Computed values

Within DFT (PBEsol), tetragonal Sn$_{2}$PbBaO$_{6}$ [P4/mmm, #123] (under an applied pressure of 5 GPa) is found to have an electron effective mass of 0.24 m0.
orthorhombic SiGe [Imm2, #44] ((010) biaxial strain, ε$_{∥}$ = +1%, ε$_{⊥}$ = 0) was studied in vdW-DF2, where its electron effective mass equals 0.24 m0.
Within DFT (PBEsol), rhombohedral NbTaAg$_{2}$O$_{6}$ [R-3, #148] is found to have an electron effective mass of 0.44 m0.
Within r2SCAN meta-GGA, SiC [P3m1] (+1% uniaxial strain along [0001]) is found to have an electron effective mass of 0.35 m0. When unstrained SiC (phase not stated) is measured, the electron mass is 0.6 m_e (mean value).
cubic zirconium dioxide [Fm-3m, #225] was studied in BLYP, where its electron effective mass equals 0.88 m0.
Within mBJ, rhombohedral Zn$_{3}$Mg$_{4}$O$_{7}$ [R3m, #160] (under an applied pressure of 8 GPa) is found to have an electron effective mass of 0.48 m0.
tetragonal ScSi$_{2}$NbO$_{8}$ [I-4m2, #119] was studied in DFT (PBEsol), where its electron effective mass equals 1.87 m0.
tetragonal Hf$_{2}$SnPbO$_{6}$ [P4/mmm, #123] was studied in DFT (PBE) (remark: doubtful), where its electron effective mass equals 0.26 m0.
rhombohedral Al$_{2}$Sc$_{2}$YN$_{5}$ [R3m, #160] was studied in RPBE, where its electron effective mass equals 0.33 m0.
orthorhombic WMo$_{3}$S$_{8}$ [Imm2, #44] (uniaxial strain ε = +0.5% along [100]) was studied in GFN1-xTB (tight binding) (remark: doubtful: it relaxed to a cell whose proportions differ from the given one's by over 8%), where its electron effective mass equals 0.82 m0.
Within DFT (PBEsol), trigonal Ti$_{3}$GeO$_{8}$ [P3m1, #156] ((11-20) biaxial strain, ε$_{∥}$ = +2%, ε$_{⊥}$ = 0) is found to have an electron effective mass of 1.37 m0.
CdZn7O8 [Amm2] was studied in r2SCAN meta-GGA, where its electron effective mass equals 0.16 m0.